DFT results

## gaseous Nb(O)H2⁻, triplet, anion of: dihydridooxoniobium
ωB97X-D3(BJ) results
harmonic frequency 1 of 6 (lowest to highest): 308 1/cm
harmonic frequency 2 of 6 (lowest to highest): 448 1/cm
harmonic frequency 3 of 6 (lowest to highest): 582 1/cm
harmonic frequency 4 of 6 (lowest to highest): 971 1/cm
harmonic frequency 5 of 6 (lowest to highest): 1427 1/cm
harmonic frequency 6 of 6 (lowest to highest): 1467 1/cm

## the reaction MoO2(NH)* → MoO(OH)N* on Mo/N-terminated β-Mo2N(001)
rev-vdW-DF2 results
remark: this method puts whole depositions too far uphill
reaction energy for separately adsorbed reactants and products: 0.40 eV

## P substituting for S in free-standing monolayer 1T-ZrS2
r²SCAN+rVV10 + SOC results
remark: one charge is never the lowest in HSE06 (negative U); such values missed their lab check
charge-state transition level (+1/0) referenced to the VBM: 0.56 eV
charge-state transition level (+1/0) under the CBM: 0.93 eV
position of the +1/0 defect transition level relative to E_vac: -6.20 eV
charge-state transition level (0/-1) referenced to the VBM: 0.42 eV
charge-state transition level (0/-1) under the CBM: 1.07 eV
position of the 0/-1 defect transition level relative to E_vac: -6.33 eV

## IrAl [Pm-3m], freestanding 0.64 nm thick membrane with (110) surface orientation, made, 3 layers of atoms, upper face decorated with ordered chlorine adatoms at an areal density of 7.9 nm⁻²
PBEsol on rescaled r²SCAN geometries results
density of states at the Fermi energy per conductor atom: 0.503 states/(eV atom)

## W(110) (clean surface), reaction [S]* + ZrCl4 → Cl* + [S]ZrCl3* at a full inhibitor layer of butanethiol (bound by BuSH → C4H9* + S* + ½ H2; 2.7 per nm²), A = 1.48 nm², P = 10 Pa
transition-state theory on optB88-vdW//r²SCAN+rVV10 results
remark: not checked against measurements; no saddle was found; the product can fall back, so it assumes a further step that takes 1 s; the products lie above the transition state; with estimated vibrations
log10 of the site-normalised net rate (s⁻¹) at 150 °C, parallel reactions not considered: -5.2
log10 of the site-normalised net rate (s⁻¹) at 250 °C, parallel reactions not considered: -6.7
log10 of the site-normalised net rate (s⁻¹) at 350 °C, parallel reactions not considered: -7.8

## (100) face of β-ZrF4, ligand transfer F* + Si(CH3)4 → CH3* + SiF(CH3)3, which hands CH3 to a top Zr atom (originally bonded to 6 F), 1.54 nm² supercell
rev-vdW-DF2//r²SCAN+rVV10 results
remark: not checked against measurements
adsorption energy of the unreacted molecule (negative = exothermic): -0.36 eV
energy of reaction between the separated reactants and the separated products: 0.80 eV
reaction energy with products still adsorbed, relative to the separated reactants: 0.02 eV
product desorption energy: 0.78 eV

## Ni-site Mn in the Σ5 (310)/[001] symmetric tilt GB of NiAl with the CsCl structure, 1.29 at/nm² of solute
DFT (LDA) results
Mn impurity moment: 2.52 Bohr magnetons

## gas-phase dissociative ionization e⁻ + SiEt(NMe2) → Si(NMe2) + C2H5⁺ + 2 e⁻
CCSD(T)//ωB97X-D3(BJ) results
remark: not checked against measurements
thermodynamic energy threshold E_thr at 0 K: 10.97 eV